compound  system  theory  remark  result
Cl on O's site in amorphous In-Ga-Zn oxide (In:Ga:Zn = 3:2:1)  charge -1, as a chloride ion, with two electrons trapped near it, with Cl bonded to Zn at 2.51 Å, Ga at 2.51 Å  r²SCAN  a learned potential made the glass; the ion has left its site, so it's more like an interstitial near a neutral vacancy; in a larger cell the conduction band may take its electrons  highest local vibrational mode frequency of the defect (harmonic, frozen host) 253 cm^-1; atoms-in-molecules (AIM) charge on that chlorine atom -0.70 e
F on O's site in amorphous In-Ga-Zn oxide (In:Ga:Zn = 3:1:1)  charge +1, as a fluoride ion, with F bonded to In at 2.09 Å, In at 2.14 Å  r²SCAN  a learned potential made the glass  highest local vibrational mode frequency of the defect (harmonic, frozen host) 431 cm^-1; atoms-in-molecules (AIM) charge on that fluorine atom -0.78 e
F_i in amorphous InGaZnO4 with a low mass density of 5.53 g/cm³  q = -1, Zn–F–In bridging fluoride, 1.98 Å to Zn and 2.09 Å to In  r²SCAN  a learned potential made the glass  highest local vibrational mode frequency of the defect (harmonic, frozen host) 461 cm^-1; atoms-in-molecules (AIM) charge on that fluorine atom -0.79 e
O interstitial in 2:3:1 (In:Ga:Zn) amorphous In-Ga-Zn oxide  charge -2, as an oxide ion, with O bonded to Ga at 1.94 Å, Ga at 1.95 Å, In at 2.18 Å, In at 2.34 Å  r²SCAN  a learned potential made the glass  highest local vibrational mode frequency of the defect (harmonic, frozen host) 591 cm^-1; atoms-in-molecules (AIM) charge on that oxygen atom -1.32 e
one added water molecule (whole or as two hydroxyls) in amorphous Ga-Zn oxide (Ga:Zn = 1:2)  charge 0, as two hydroxyls, with O bonded to Ga at 1.90 Å, Zn at 2.02 Å, Zn at 2.43 Å, and O bonded to Zn at 1.96 Å, Zn at 1.97 Å  r²SCAN  a learned potential made the glass  highest local vibrational mode frequency of the defect (harmonic, frozen host) 3387 cm^-1; ⟨q_Bader⟩ of those O atoms -1.31 e
F interstitial in 2:1:1 (In:Ga:Zn) amorphous In-Ga-Zn oxide  q = -1, Zn–F–In bridging fluoride, 2.02 Å to Zn and 2.13 Å to In  r²SCAN  a learned potential made the glass  highest local vibrational mode frequency of the defect (harmonic, frozen host) 409 cm^-1; atoms-in-molecules (AIM) charge on that fluorine atom -0.80 e
Cl on O's site in amorphous In-Ga-Zn oxide (In:Ga:Zn = 1:3:6)  charge -1, as a chloride ion, with two electrons trapped near it, with Cl bonded to In at 2.69 Å, In at 2.69 Å, Zn at 2.79 Å, In at 2.92 Å, In at 2.98 Å  r²SCAN  a learned potential made the glass  highest local vibrational mode frequency of the defect (harmonic, frozen host) 214 cm^-1; atoms-in-molecules (AIM) charge on that chlorine atom -0.71 e
one added water molecule (whole or as two hydroxyls) in amorphous In-Ga oxide (In:Ga = 1:1)  charge 0, as two hydroxyls, with O bonded to Ga at 1.86 Å, In at 2.05 Å, and O bonded to In at 2.12 Å, In at 2.17 Å  r²SCAN  a learned potential made the glass  highest local vibrational mode frequency of the defect (harmonic, frozen host) 3669 cm^-1; ⟨q_Bader⟩ of those O atoms -1.29 e
F on O's site in amorphous In-Ga-Zn oxide (In:Ga:Zn = 1:4:1)  charge -1, as a fluoride ion, with two electrons trapped near it, with F bonded to Ga at 1.86 Å, Ga at 2.03 Å  r²SCAN  a learned potential made the glass  highest local vibrational mode frequency of the defect (harmonic, frozen host) 496 cm^-1; atoms-in-molecules (AIM) charge on that fluorine atom -0.80 e
Cl on O's site in amorphous In-Ga-Zn oxide (In:Ga:Zn = 1:3:2)  charge +1, as a chloride ion, with Cl bonded to Ga at 2.22 Å, Zn at 2.39 Å  r²SCAN  a learned potential made the glass  highest local vibrational mode frequency of the defect (harmonic, frozen host) 319 cm^-1; atoms-in-molecules (AIM) charge on that chlorine atom -0.63 e
interstitial O in amorphous In-Zn oxide (In:Zn = 1:5)  charge -2, as an oxide ion, with O bonded to Zn at 1.96 Å, In at 2.07 Å, In at 2.19 Å, In at 2.35 Å  r²SCAN  a learned potential made the glass  highest local vibrational mode frequency of the defect (harmonic, frozen host) 573 cm^-1; atoms-in-molecules (AIM) charge on that oxygen atom -1.28 e
O-site N dopant in amorphous InGaZnO (In/Ga/Zn = 3/1/2)  charge -1, as a nitride ion, with N bonded to In at 2.06 Å, In at 2.13 Å, In at 2.15 Å, In at 2.24 Å  r²SCAN  a learned potential made the glass  highest local vibrational mode frequency of the defect (harmonic, frozen host) 672 cm^-1; atoms-in-molecules (AIM) charge on that nitrogen atom -1.49 e